DFT results

1. Ni₉Sn₂S₂ (space group No. 119): DFT (r2SCAN) plasma energy 3.05 eV, RMS Fermi velocity 3.01 ×10⁵ m/s, figure of merit ρ_0λ 16.7 ×10⁻¹⁶ Ω m², smallest principal plasma frequency 1.89 eV, highest plasma frequency ω_p in any direction 3.49 eV, ρλ product along the best axis 12.8 ×10⁻¹⁶ Ω m²
2. Au₄GaGe (space group No. 10): DFT (r2SCAN) plasma energy 6.38 eV, RMS Fermi velocity 9.79 ×10⁵ m/s, figure of merit ρ_0λ 12.5 ×10⁻¹⁶ Ω m², smallest principal plasma frequency 5.81 eV, highest plasma frequency ω_p in any direction 6.69 eV, ρλ product along the best axis 11.2 ×10⁻¹⁶ Ω m²
3. CaYbC₂Br (space group No. 2): DFT (r2SCAN) plasma energy 2.35 eV, RMS Fermi velocity 2.98 ×10⁵ m/s, figure of merit ρ_0λ 28.1 ×10⁻¹⁶ Ω m², smallest principal plasma frequency 0.89 eV, highest plasma frequency ω_p in any direction 2.94 eV, ρλ product along the best axis 19.6 ×10⁻¹⁶ Ω m²
4. CaNi₆Sb₄ (space group No. 187): DFT (r2SCAN) plasma energy 3.69 eV, RMS Fermi velocity 4.36 ×10⁵ m/s, figure of merit ρ_0λ 16.4 ×10⁻¹⁶ Ω m², smallest principal plasma frequency 3.43 eV, highest plasma frequency ω_p in any direction 4.15 eV, ρλ product along the best axis 13.0 ×10⁻¹⁶ Ω m²
5. SrCaPdSi₃ (space group No. 69): DFT (r2SCAN) plasma energy 3.22 eV, RMS Fermi velocity 5.16 ×10⁵ m/s, figure of merit ρ_0λ 25.6 ×10⁻¹⁶ Ω m², smallest principal plasma frequency 1.92 eV, highest plasma frequency ω_p in any direction 3.96 eV, ρλ product along the best axis 17.1 ×10⁻¹⁶ Ω m²
6. PdPt₁₄Sn (space group No. 38): DFT (r2SCAN) plasma energy 4.35 eV, RMS Fermi velocity 2.67 ×10⁵ m/s, figure of merit ρ_0λ 8.10 ×10⁻¹⁶ Ω m², smallest principal plasma frequency 2.45 eV, highest plasma frequency ω_p in any direction 5.06 eV, ρλ product along the best axis 6.32 ×10⁻¹⁶ Ω m²
7. U₄Re₇Si₆ (space group No. 229): DFT (r2SCAN) plasma energy 2.31 eV, RMS Fermi velocity 2.64 ×10⁵ m/s, figure of merit ρ_0λ 29.5 ×10⁻¹⁶ Ω m², spin polarisation of the current -51 %
8. BiCoRhO₆ (space group No. 149): r2SCAN+U plasma energy 2.08 eV, RMS Fermi velocity 2.27 ×10⁵ m/s, figure of merit ρ_0λ 30.3 ×10⁻¹⁶ Ω m², smallest principal plasma frequency 1.57 eV, highest plasma frequency ω_p in any direction 2.85 eV, ρλ product along the best axis 16.2 ×10⁻¹⁶ Ω m²
9. MgNiAl₄ (space group No. 63): DFT (r2SCAN) plasma energy 5.93 eV, RMS Fermi velocity 8.59 ×10⁵ m/s, figure of merit ρ_0λ 12.9 ×10⁻¹⁶ Ω m², smallest principal plasma frequency 4.30 eV, highest plasma frequency ω_p in any direction 7.09 eV, ρλ product along the best axis 9.34 ×10⁻¹⁶ Ω m²
10. PtCuZn₂ (space group No. 139): DFT (r2SCAN) plasma energy 7.51 eV, RMS Fermi velocity 10.0 ×10⁵ m/s, figure of merit ρ_0λ 9.34 ×10⁻¹⁶ Ω m², smallest principal plasma frequency 6.66 eV, highest plasma frequency ω_p in any direction 8.99 eV, ρλ product along the best axis 7.08 ×10⁻¹⁶ Ω m²
11. Pt₂CuSi₄ (space group No. 166): DFT (r2SCAN) plasma energy 5.86 eV, RMS Fermi velocity 7.96 ×10⁵ m/s, figure of merit ρ_0λ 12.3 ×10⁻¹⁶ Ω m², smallest principal plasma frequency 4.27 eV, highest plasma frequency ω_p in any direction 6.51 eV, ρλ product along the best axis 10.2 ×10⁻¹⁶ Ω m²
12. FeCoGe₄ (space group No. 65): DFT (r2SCAN) plasma energy 2.73 eV, RMS Fermi velocity 4.82 ×10⁵ m/s, figure of merit ρ_0λ 33.2 ×10⁻¹⁶ Ω m², smallest principal plasma frequency 2.14 eV, highest plasma frequency ω_p in any direction 3.61 eV, ρλ product along the best axis 21.7 ×10⁻¹⁶ Ω m²
13. SrPdSnSb (space group No. 63): r2SCAN+rVV10 plasma energy 4.04 eV, RMS Fermi velocity 5.87 ×10⁵ m/s, figure of merit ρ_0λ 19.7 ×10⁻¹⁶ Ω m², smallest principal plasma frequency 2.73 eV, highest plasma frequency ω_p in any direction 4.60 eV, ρλ product along the best axis 15.3 ×10⁻¹⁶ Ω m²
14. YPbH (space group No. 187): DFT (r2SCAN) plasma energy 5.13 eV, RMS Fermi velocity 9.60 ×10⁵ m/s, figure of merit ρ_0λ 18.1 ×10⁻¹⁶ Ω m², smallest principal plasma frequency 2.49 eV, highest plasma frequency ω_p in any direction 6.04 eV, ρλ product along the best axis 13.1 ×10⁻¹⁶ Ω m²
15. Sc4CoRh3 (space group Pmmm): DFT (r2SCAN) plasma energy 3.55 eV, RMS Fermi velocity 5.20 ×10⁵ m/s, figure of merit ρ_0λ 23.1 ×10⁻¹⁶ Ω m², smallest principal plasma frequency 2.88 eV, highest plasma frequency ω_p in any direction 3.85 eV, ρλ product along the best axis 21.4 ×10⁻¹⁶ Ω m²
16. TiVAs₂ (space group No. 164): DFT (r2SCAN) plasma energy 2.28 eV, RMS Fermi velocity 2.51 ×10⁵ m/s, figure of merit ρ_0λ 25.0 ×10⁻¹⁶ Ω m², smallest principal plasma frequency 2.07 eV, highest plasma frequency ω_p in any direction 2.38 eV, ρλ product along the best axis 23.0 ×10⁻¹⁶ Ω m²
17. Fe₄Ni₁₅Cu (space group No. 123): DFT (r2SCAN) plasma energy 6.10 eV, RMS Fermi velocity 5.06 ×10⁵ m/s, figure of merit ρ_0λ 9.09 ×10⁻¹⁶ Ω m², smallest principal plasma frequency 5.94 eV, highest plasma frequency ω_p in any direction 6.18 eV, ρλ product along the best axis 8.24 ×10⁻¹⁶ Ω m²
18. Sn₄As₃ (space group No. 166): r2SCAN+rVV10 plasma energy 5.08 eV, RMS Fermi velocity 9.39 ×10⁵ m/s, figure of merit ρ_0λ 19.0 ×10⁻¹⁶ Ω m², smallest principal plasma frequency 3.86 eV, highest plasma frequency ω_p in any direction 5.59 eV, ρλ product along the best axis 16.1 ×10⁻¹⁶ Ω m²
19. Sr₃Bi₂O (space group No. 63): r2SCAN+rVV10 plasma energy 4.33 eV, RMS Fermi velocity 12.1 ×10⁵ m/s, figure of merit ρ_0λ 31.9 ×10⁻¹⁶ Ω m², smallest principal plasma frequency 0.12 eV, highest plasma frequency ω_p in any direction 6.04 eV, ρλ product along the best axis 15.7 ×10⁻¹⁶ Ω m²
20. LiCaGa₄ (space group No. 187): DFT (r2SCAN) plasma energy 4.70 eV, RMS Fermi velocity 6.63 ×10⁵ m/s, figure of merit ρ_0λ 15.8 ×10⁻¹⁶ Ω m², smallest principal plasma frequency 4.17 eV, highest plasma frequency ω_p in any direction 5.62 eV, ρλ product along the best axis 11.8 ×10⁻¹⁶ Ω m²
21. Sc₂AgSn (space group No. 123): DFT (r2SCAN) plasma energy 3.51 eV, RMS Fermi velocity 3.91 ×10⁵ m/s, figure of merit ρ_0λ 18.2 ×10⁻¹⁶ Ω m², smallest principal plasma frequency 3.33 eV, highest plasma frequency ω_p in any direction 3.59 eV, ρλ product along the best axis 17.3 ×10⁻¹⁶ Ω m²
22. ScCrP (space group P-62m): DFT (r2SCAN) plasma energy 1.80 eV, RMS Fermi velocity 1.92 ×10⁵ m/s, figure of merit ρ_0λ 32.4 ×10⁻¹⁶ Ω m², smallest principal plasma frequency 0.95 eV, highest plasma frequency ω_p in any direction 2.81 eV, ρλ product along the best axis 14.4 ×10⁻¹⁶ Ω m²
23. Sc₂CoPt (space group No. 123): DFT (r2SCAN) plasma energy 5.54 eV, RMS Fermi velocity 7.18 ×10⁵ m/s, figure of merit ρ_0λ 12.1 ×10⁻¹⁶ Ω m², smallest principal plasma frequency 4.75 eV, highest plasma frequency ω_p in any direction 5.90 eV, ρλ product along the best axis 10.8 ×10⁻¹⁶ Ω m²
24. Ba₅Pd₂Sn (space group No. 140): DFT (r2SCAN) plasma energy 1.53 eV, RMS Fermi velocity 2.10 ×10⁵ m/s, figure of merit ρ_0λ 48.1 ×10⁻¹⁶ Ω m², smallest principal plasma frequency 1.20 eV, highest plasma frequency ω_p in any direction 1.67 eV, ρλ product along the best axis 39.7 ×10⁻¹⁶ Ω m²
25. La₂NiCu₃Ga₄ (space group No. 115): DFT (r2SCAN) plasma energy 4.34 eV, RMS Fermi velocity 4.19 ×10⁵ m/s, figure of merit ρ_0λ 11.9 ×10⁻¹⁶ Ω m², smallest principal plasma frequency 3.45 eV, highest plasma frequency ω_p in any direction 4.72 eV, ρλ product along the best axis 9.83 ×10⁻¹⁶ Ω m²
26. Y₃AgIn (space group No. 63): DFT (r2SCAN) plasma energy 2.13 eV, RMS Fermi velocity 2.81 ×10⁵ m/s, figure of merit ρ_0λ 34.1 ×10⁻¹⁶ Ω m², smallest principal plasma frequency 0.85 eV, highest plasma frequency ω_p in any direction 2.56 eV, ρλ product along the best axis 23.9 ×10⁻¹⁶ Ω m²
27. Sc₈InS₄ (space group No. 87): DFT (r2SCAN) plasma energy 1.99 eV, RMS Fermi velocity 3.04 ×10⁵ m/s, figure of merit ρ_0λ 42.1 ×10⁻¹⁶ Ω m², smallest principal plasma frequency 1.62 eV, highest plasma frequency ω_p in any direction 2.57 eV, ρλ product along the best axis 27.0 ×10⁻¹⁶ Ω m²
28. La4Ni3Zn (space group Pmm2): DFT (r2SCAN) plasma energy 3.21 eV, RMS Fermi velocity 3.29 ×10⁵ m/s, figure of merit ρ_0λ 17.1 ×10⁻¹⁶ Ω m², smallest principal plasma frequency 2.40 eV, highest plasma frequency ω_p in any direction 3.75 eV, ρλ product along the best axis 12.7 ×10⁻¹⁶ Ω m²
29. CoRu4Ir (space group Amm2): DFT (r2SCAN) plasma energy 4.88 eV, RMS Fermi velocity 3.75 ×10⁵ m/s, figure of merit ρ_0λ 8.66 ×10⁻¹⁶ Ω m², smallest principal plasma frequency 3.20 eV, highest plasma frequency ω_p in any direction 6.26 eV, ρλ product along the best axis 5.88 ×10⁻¹⁶ Ω m²
30. BaAuZnSn₂ (space group No. 119): DFT (r2SCAN) plasma energy 4.73 eV, RMS Fermi velocity 8.28 ×10⁵ m/s, figure of merit ρ_0λ 19.0 ×10⁻¹⁶ Ω m², smallest principal plasma frequency 4.42 eV, highest plasma frequency ω_p in any direction 4.88 eV, ρλ product along the best axis 18.1 ×10⁻¹⁶ Ω m²
31. Y₃Ga₉Al₂ (space group No. 71): DFT (r2SCAN) plasma energy 4.35 eV, RMS Fermi velocity 7.39 ×10⁵ m/s, figure of merit ρ_0λ 20.7 ×10⁻¹⁶ Ω m², smallest principal plasma frequency 3.58 eV, highest plasma frequency ω_p in any direction 5.00 eV, ρλ product along the best axis 16.6 ×10⁻¹⁶ Ω m²
32. YCo₂Al₃ (space group No. 63): DFT (r2SCAN) plasma energy 2.89 eV, RMS Fermi velocity 2.89 ×10⁵ m/s, figure of merit ρ_0λ 18.2 ×10⁻¹⁶ Ω m², smallest principal plasma frequency 2.87 eV, highest plasma frequency ω_p in any direction 2.91 eV, ρλ product along the best axis 16.2 ×10⁻¹⁶ Ω m²